SnSr [Cmcm] by r2SCAN -> ρ_calc 4.91 g/cm³, energy relative to competing phases -77 meV/atom, cohesive energy (E_coh) 3.30 eV per atom, density of states at the Fermi energy 0.37 per eV per atom; vs experimental value: density 5.02 g/cm³ (CrB type, X-ray diffraction)
Zn2SiO4 (zinc orthosilicate) [I-42d] by PBEsol -> ρ_calc 4.67 g/cm³, energy relative to competing phases 15 meV/atom; vs experimental value: Zn2SiO4 (willemite, R-3): density 4 g/cm³
Ru2CaSe5 [Pca21] by r2SCAN -> ρ_calc 6.46 g/cm³, energy relative to competing phases 126 meV/atom, cohesive energy (E_coh) 4.26 eV per atom
CuPCl [Cmcm] by r2SCAN+rVV10 -> ρ_calc 3.76 g/cm³, cohesive energy (E_coh) 3.46 eV per atom, density of states at the Fermi energy 0.482 per eV per atom
MoCu3O3 [P21/m] by r2SCAN -> ρ_calc 6.32 g/cm³, energy relative to competing phases 43 meV/atom, cohesive energy (E_coh) 4.84 eV per atom, density of states at the Fermi energy 0.19 per eV per atom
CrTi3C [P-4m2] by r2SCAN -> ρ_calc 4.89 g/cm³, energy relative to competing phases 41 meV/atom, cohesive energy (E_coh) 5.44 eV per atom, density of states at the Fermi energy 0.51 per eV per atom
TiScMnS4 [Imma] by r2SCAN -> ρ_calc 3.22 g/cm³, energy relative to competing phases 32 meV/atom, cohesive energy (E_coh) 5.06 eV per atom, density of states at the Fermi energy 0.24 per eV per atom
Rh5SrAs2 [Immm] by r2SCAN -> ρ_calc 9.27 g/cm³, energy relative to competing phases 28 meV/atom, cohesive energy (E_coh) 4.90 eV per atom, density of states at the Fermi energy 0.51 per eV per atom
Ba3Ta4O12 [P4/mmm] by r2SCAN -> ρ_calc 8.33 g/cm³, energy relative to competing phases 25 meV/atom, cohesive energy (E_coh) 7.00 eV per atom, density of states at the Fermi energy 0.20 per eV per atom
NiBBi [Pnma] by r2SCAN+rVV10 -> ρ_calc 9.38 g/cm³, energy relative to competing phases 326 meV/atom, cohesive energy (E_coh) 4.43 eV per atom, density of states at the Fermi energy 0.42 per eV per atom
Mo2Ni3N4 [P-31m] by r2SCAN -> ρ_calc 8.02 g/cm³, energy relative to competing phases 130 meV/atom, cohesive energy (E_coh) 5.09 eV per atom, density of states at the Fermi energy 0.25 per eV per atom
InTlPm2Li4 [P4/mmm] by r2SCAN+rVV10 -> ρ_calc 6.41 g/cm³, energy relative to competing phases 0 meV/atom, density of states at the Fermi energy 0.19 per eV per atom
AgCrGe2 [Pbcm] by r2SCAN -> ρ_calc 7.15 g/cm³, energy relative to competing phases 180 meV/atom, cohesive energy (E_coh) 3.35 eV per atom, density of states at the Fermi energy 0.32 per eV per atom
RuAu2Te3 [Cm] by r2SCAN+rVV10 -> ρ_calc 10.74 g/cm³, energy relative to competing phases 49 meV/atom, cohesive energy (E_coh) 3.82 eV per atom, density of states at the Fermi energy 0.19 per eV per atom
VCrF7 [P-1] by r2SCAN+U+rVV10 -> ρ_calc 3.74 g/cm³, energy relative to competing phases 50 meV/atom
BaSrPb2Sn2 [P2/m] by r2SCAN+rVV10 -> ρ_calc 6.97 g/cm³, energy relative to competing phases 31 meV/atom, cohesive energy (E_coh) 3.50 eV per atom, density of states at the Fermi energy 0.01 per eV per atom